PET-OMat-S (machine-learned potential) gives MnPdTi<sub>2</sub>O<sub>6</sub> (space group No. 146) a lowest optical phonon frequency at Γ (imaginary shown as negative) of 144.7 cm^-1.
PET-OMat-S (machine-learned potential) predicts that Fe<sub>4</sub>CoPdNi<sub>2</sub> (space group No. 38) has a lowest optical phonon frequency at Γ (imaginary shown as negative) of 91.32 cm^-1.
PET-MAD-S 1.6+D3(BJ) (machine-learned potential) predicts that In<sub>8</sub>Te<sub>3</sub>Se<sub>3</sub>S<sub>2</sub> (space group No. 6) has a lowest optical phonon frequency at Γ (imaginary shown as negative) of 16.94 cm^-1.
PET-OMat-S (machine-learned potential) gives ZnGeN2 (space group Ima2) a lowest optical phonon frequency at Γ (imaginary shown as negative) of -168.0 cm^-1.
PET-OMat-S (machine-learned potential) predicts that MgAl (space group No. 166) (uniaxial ε_[1-100] = -3%, ε<sub>⊥</sub> = 0) has a lowest optical phonon frequency at Γ (imaginary shown as negative) of 140.9 cm^-1.
GGA-PBE gives Hf<sub>2</sub>SnSiO<sub>8</sub> (space group No. 35) a lowest optical phonon frequency at Γ (imaginary shown as negative) of 83.28 cm^-1, an average high-frequency dielectric constant of 4.490 and a static refractive index n(0) averaged over directions of 2.119.
GGA-PBEsol predicts that a sheet of ordered GaSe<sub>0.5</sub>S<sub>0.5</sub> has a lowest optical phonon frequency at Γ (imaginary shown as negative) of 60.42 cm^-1.
AM05 gives antiperovskite Ca3SnO (space group Pm-3m) (remark: doubtful) a lowest optical phonon frequency at Γ (imaginary shown as negative) of 128.7 cm^-1.
PET-OMAD-S (machine-learned potential) gives platinum monobismuthide (space group No. 194) (constrained to the PtSb lattice) a lowest optical phonon frequency at Γ (imaginary shown as negative) of 87.51 cm^-1.
PET-OMat-S (machine-learned potential) gives SC16 GaAs (space group Pa-3) a lowest optical phonon frequency at Γ (imaginary shown as negative) of 61.92 cm^-1.
GGA-PBEsol predicts that LiInCl<sub>4</sub> (space group No. 166) (6 GPa) has a lowest optical phonon frequency at Γ (imaginary shown as negative) of -84.25 cm^-1.
MACE-MPA-0 (machine-learned potential) gives Fe<sub>3</sub>RhCo<sub>2</sub> (space group No. 51) a lowest optical phonon frequency at Γ (imaginary shown as negative) of 123.5 cm^-1.